Calculated properties

We ran rev-vdW-DF2//r2SCAN+rVV10 on the reaction O-H* + HfCp(NMe2)3 → O-Hf(C5H5)(NMe2)2* + HNMe2 (HfCp(NMe2)3 = (cyclopentadienyl)tris(dimethylamido)hafnium) at a full inhibitor layer of methanesulfonic acid (bound by MeSO3H + OH* → CH3SO3* + H2O; 4.2 per nm²) on amorphous HfO2 with 6.7 OH/nm² (1.19 nm² cell) (remark: not checked against measurements; a higher saddle may lie on the way; an unconfirmed saddle; one patch of a glass that a learned potential made) and found that its transition-state energy (relative to the separated reactants) is 2.32 eV, its activation barrier (from the adsorbed state) is 3.00 eV and its shift of the transition-state energy by the inhibitor (inhibited less uninhibited surface, each at its best site) is 3.72 eV.
We ran rev-vdW-DF2 with spin-orbit coupling on a 5-layer stack of BN in Ab Bc Ab Ba Ab stacking (sites lettered from the bottom, anions in capitals) (remark: not checked against measurements) and found that its conduction band minimum relative to the vacuum above (at M) is -1.778 eV, its share of the conduction band minimum on layer 1 from the bottom is 2 %, its share of the conduction band minimum on layer 2 from the bottom is 24 %, its share of the conduction band minimum on layer 3 from the bottom is 33 %, its share of the conduction band minimum on layer 4 from the bottom is 31 % and its share of the conduction band minimum on layer 5 from the bottom is 9 %.
When N_Ga in wurtzite GaN (charge +2, Cs symmetry) is calculated with HSE06 at r2SCAN's lattice, the bond length N-N (the shortest at the defect) is 1.284 Å.
We ran rev-vdW-DF2 on an ordered monolayer of the thiol C11H25NS (R-SH → RS* + H*, R = 11-aminoundecyl, H* on a surface anion) on pristine Cu2O(111) (3.23 molecules per nm², 1 per cell) (remark: this kind of calculation missed its lab check; such changes were mostly too negative; a non-stoichiometric surface may be more stable; includes a rearrangement of the surface) and found that its change in work function on coating (the step in the vacuum level, with no band bending) is -1.11 eV.
When the precursor complex in the gas-phase ligand metathesis of RuF5 with SiH2Cl2 giving RuClF4 and SiH2ClF (quartet) is calculated with ωB97X-D3(BJ), the entropy at 298 K and 1 bar relative to the separated reactants is -159.0 J/(mol K), the total Hirshfeld charge on the first reactant's atoms is -0.22 e and the net spin population on the first reactant's atoms is 3.00.
When a vacancy of Mg next to interstitial H in MgO (Fm-3m) (charge +1, spin 1, about Cs symmetry, nucleus: O with 6 Mg at 2.08 to 2.14 Å, 5.11 Å from the atom with the most spin, mean of 2 alike) is calculated with r2SCAN on HSE06 geometries (remark: HSE06, which gave the structure, may spread the hole too far), the quadrupole coupling eQVzz/h of ¹⁷O is -0.70 MHz and the net spin on the atom (in its Voronoi cell) is 0.037 electrons.
We ran r2SCAN+rVV10 on a gain peak (mostly the skeletal bend at C bonded to three C and N) in the infrared difference spectrum (after less before, reacting groups only, field normal to the surface, 20 cm-1 line width) of the step O-H* + Mo(NtBu)2(NMe2)2 → O-Mo(NtBu)2(NMe2)* + HNMe2 on α-cristobalite SiO2(101) with 4.9 single silanols per nm² (1.6 nm² cell) (remark: such values missed their lab check in r2SCAN+rVV10; the product may have lower forms) and found that its harmonic wavenumber is 1230 cm-1.
When SiHCl2(a) → SiHCl(a) + Cl(a) on the Si-terminated (111) face of TiSi2, Strukturbericht C54 is calculated with harmonic transition-state theory on optB88-vdW//rev-vdW-DF2 (remark: the same calculation in rev-vdW-DF2 missed its lab check on barriers), the log10 of the forward rate constant in s⁻¹ (200 °C) is 10.6, the log10 of the forward rate constant in s⁻¹ (300 °C) is 11.0, the log10 of the forward rate constant in s⁻¹ (400 °C) is 11.2 and the log10 of the backward rate constant in s⁻¹ (300 °C, per site at unit coverages) is 10.9.
When the removal of one surface atom as LaCl3(g) on restructured, hydroxylated h-La2O3(0001) surface bearing OH, after uptake of 6.7 HCl molecules per nm² (1.20 nm² cell) is calculated with RPBE//r2SCAN+rVV10 (remark: not checked against measurements; a rebuilt layer, which a real surface needn't reach; an upper bound), the removal energy (at the easiest site found, with any ligands taken from the surface) is 2.92 eV.
We ran r2SCAN+rVV10//rev-vdW-DF2 on the bond scission of adsorbed C2H6 that gives C2H5* and H* on nickel (111) (remark: the same calculation in rev-vdW-DF2 missed its lab check) and found that its activation barrier from the adsorbed reactant is 0.79 eV and its energy of the transition state relative to the gas-phase reactant is 0.48 eV.
When an isolated S⁰–Ta⁰ atom pair (lowest electronic state found, head-on collision, by centre-of-mass energy) is calculated with scalar-relativistic MP2 (remark: not checked against measurements), the distance of closest approach (at 1000 eV) is 0.577 Å.
We ran rev-vdW-DF2//r2SCAN+rVV10 on the reaction [C4H7O]* + Ru(PhEt)(Et-chd) → [C4H7O]Ru(PhEt)* + Et-chd (Ru(PhEt)(Et-chd) = (1-ethyl-1,4-cyclohexadiene)(ethylbenzene)ruthenium) at a full inhibitor layer of butanal (bound by butanal → C4H7O* + ½ H2; 3.8 per nm²) on clean Ru(0001) (1.57 nm² cell) (remark: not checked against measurements; from a constrained structure, not a true saddle) and found that its transition-state energy (relative to the separated reactants) is 1.60 eV and its activation barrier (from the adsorbed state) is 2.38 eV.